Computed values

| Crystal | Space group | System | Method | Remark | Result |
|---|---|---|---|---|---|
| YPt5Al2 intermetallic | I4/mmm, no. 139 | (100) slab, 10.2-Å-thick slab | BEEF-vdW | - | electronic DOS in a window of about ±0.2 eV centered on the Fermi energy 0.408 states/eV per atom |
| Ni8Te (nickel telluride) | I4/mmm, no. 139 | (001) slab, 7.2-Å-thick slab | vdW-DF2 | - | electronic DOS in a window of about ±0.2 eV centered on the Fermi energy 1.455 states/eV per atom; spin polarization near EF -55.74 %; largest atomic spin magnetic moment 0.451 μ_B |
| Sc2Si3 (scandium silicide) | Fdd2, no. 43 | - | MS1 | - | electronic DOS in a window of about ±0.2 eV centered on the Fermi energy 0.352 states/eV per atom |
| Nb3WMo6 intermetallic | P21/m, no. 11 | (010) slab, 6.7-Å-thick slab | GGA-PBEsol | - | electronic DOS in a window of about ±0.2 eV centered on the Fermi energy 1.017 states/eV per atom |
| TiAgAl2 intermetallic | I-4m2, no. 119 | (100) slab, 3.9-Å-thick slab | HSE | - | electronic DOS in a window of about ±0.2 eV centered on the Fermi energy 0.766 states/eV per atom |
| NiAu2Sn4 intermetallic | C2/m, no. 12 | (001) slab, 11.5-Å-thick slab | GGA-PBEsol | - | electronic DOS in a window of about ±0.2 eV centered on the Fermi energy 0.428 states/eV per atom |
| Ba2Cu3O5 (barium copper oxide) | Cmmm, no. 65 | (100) slab, 4.0-Å-thick slab | r²SCAN | - | electronic DOS in a window of about ±0.2 eV centered on the Fermi energy 0.478 states/eV per atom |
| SrMgPd2Ga intermetallic | I-4m2, no. 119 | (100) slab, 8.4-Å-thick slab | r²SCAN | doubtful | electronic DOS in a window of about ±0.2 eV centered on the Fermi energy 0.498 states/eV per atom |
| Pt7Ag5 intermetallic | C2/m, no. 12 | (001) slab, 20.6-Å-thick slab | GGA-PBEsol | - | electronic DOS in a window of about ±0.2 eV centered on the Fermi energy 0.661 states/eV per atom |
| RuZn4 intermetallic | I4/m, no. 87 | (110) slab, 17.7-Å-thick slab | HISS | - | electronic DOS in a window of about ±0.2 eV centered on the Fermi energy 0.158 states/eV per atom |
| Sr2PbGe2 (strontium lead germanide) | Cmmm, no. 65 | (100) slab, 4.0-Å-thick slab | rev-vdW-DF2 | doubtful | electronic DOS in a window of about ±0.2 eV centered on the Fermi energy 0.884 states/eV per atom |
| SrCuGaSi2 | I-4m2 | - | GGA-PBEsol | - | electronic DOS in a window of about ±0.2 eV centered on the Fermi energy 0.204 states/eV per atom |
| L21 Ni2CuSb | - | - | DFT-LDA | - | electronic DOS in a window of about ±0.2 eV centered on the Fermi energy 0.502 states/eV per atom; Fermi-surface average of vF 6.257 10⁵ m/s |
| Pt2Cu intermetallic | R-3m, no. 166 | - | HSE | - | electronic DOS in a window of about ±0.2 eV centered on the Fermi energy 0.597 states/eV per atom; Fermi-surface average of vF 7.293 10⁵ m/s |
| Sc4SnC2Se | P-6m2, no. 187 | - | r²SCAN | - | electronic DOS in a window of about ±0.2 eV centered on the Fermi energy 0.203 states/eV per atom |
| MnCoGa intermetallic | I4mm, no. 107 | (110) slab, 6.3-Å-thick slab | HSEsol | - | electronic DOS in a window of about ±0.2 eV centered on the Fermi energy 0.191 states/eV per atom; spin polarization near EF 18.53 %; largest atomic spin magnetic moment 3.947 μ_B |
| Ru2CoAl2 | I4/mmm | (001) surface, 21.1 Å film | DFT-LDA | - | electronic DOS in a window of about ±0.2 eV centered on the Fermi energy 0.950 states/eV per atom; spin polarization near EF -17.74 %; largest atomic spin magnetic moment 1.735 μ_B; magnetocrystalline anisotropy energy (positive for an easy axis) 0.039 meV/atom; magnetocrystalline anisotropy constant times film thickness, K·t (positive for an easy axis) 1.018 mJ/m²; orbital magnetic moment μL of the most magnetic species 0.094 μ_B |
| NiAu2 intermetallic | - | (001)-oriented film, ≈13 Å thick, Au → Pd substitution at the outermost Au sites | GGA-PBEsol | - | electronic DOS in a window of about ±0.2 eV centered on the Fermi energy 1.051 states/eV per atom; spin polarization near EF -59.28 %; largest atomic spin magnetic moment 0.639 μ_B |
| Co3Pt2Al intermetallic | P4/mmm, no. 123 | - | HSE | - | electronic DOS in a window of about ±0.2 eV centered on the Fermi energy 0.311 states/eV per atom; spin polarization near EF -18.15 %; largest atomic spin magnetic moment 2.380 μ_B |
| Pt3Zn2 | - | (0001) film, about 11 Å thick ({111} on the underlying cubic axes), with Ni for the outermost Pt | SCAN+rVV10 | - | electronic DOS in a window of about ±0.2 eV centered on the Fermi energy 0.694 states/eV per atom |
| BaRhGe3 | I4mm | (100) surface, 4.5 Å film | GGA-PBEsol | - | electronic DOS in a window of about ±0.2 eV centered on the Fermi energy 0.734 states/eV per atom |
| Ag2Al intermetallic | C2/c, no. 15 | (100) slab, 7.1-Å-thick slab | HSE | - | electronic DOS in a window of about ±0.2 eV centered on the Fermi energy 0.226 states/eV per atom |
| LaPtGe2 (lanthanum platinum germanide) | Cmcm, no. 63 | - | GGA-PBEsol | - | electronic DOS in a window of about ±0.2 eV centered on the Fermi energy 0.365 states/eV per atom; G_VRH 46.44 GPa; VRH Young's modulus 122.0 GPa; Poisson's ratio (Hill) 0.314; isotropic aggregate VP 4.213 km/s; transverse acoustic velocity vT in polycrystalline form 2.196 km/s |
| Sc2Rh6B (scandium rhodium boride) | Fm-3m, no. 225 | - | HSE | - | electronic DOS in a window of about ±0.2 eV centered on the Fermi energy 0.475 states/eV per atom |
| 1T-chromium ditelluride | P-3m1, no. 164 | freestanding sheet, 1L | DFT-LDA | - | electronic DOS in a window of about ±0.2 eV centered on the Fermi energy 0.764 states/eV per atom; spin polarization near EF 74.34 %; largest atomic spin magnetic moment 2.423 μ_B |
| RuPt3 intermetallic | P4/mmm, no. 123 | (110) slab, 9.7-Å-thick slab | DFT-LDA | doubtful | electronic DOS in a window of about ±0.2 eV centered on the Fermi energy 1.306 states/eV per atom |
| Ag6ZnSn2 | Immm | (110) surface, 8.5 Å film | GGA-PBEsol | doubtful | electronic DOS in a window of about ±0.2 eV centered on the Fermi energy 0.357 states/eV per atom |
| Ba2LuWO6 (barium lutetium tungsten oxide) | Fm-3m, no. 225 | (110) slab, 8.8-Å-thick slab | GGA-PBEsol | - | electronic DOS in a window of about ±0.2 eV centered on the Fermi energy 0.476 states/eV per atom |
| Nb2CrFe3 intermetallic | P63/mmc, no. 194 | (10-10) slab, 12.5-Å-thick slab | BEEF-vdW | doubtful | electronic DOS in a window of about ±0.2 eV centered on the Fermi energy 1.450 states/eV per atom; spin polarization near EF -11.37 %; largest atomic spin magnetic moment 2.000 μ_B |
| SrPtZn intermetallic | P63/mmc, no. 194 | (11-20) slab, 8.7-Å-thick slab | vdW-DF2 | doubtful | electronic DOS in a window of about ±0.2 eV centered on the Fermi energy 0.394 states/eV per atom |
| Mg2Ir2Si | P4/mbm | (100) surface, 6.1 Å film | TM | - | electronic DOS in a window of about ±0.2 eV centered on the Fermi energy 0.570 states/eV per atom |
| NbW4S8Se2 | Cm, no. 8 | freestanding sheet, 2L | SG4 | - | electronic DOS in a window of about ±0.2 eV centered on the Fermi energy 0.261 states/eV per atom |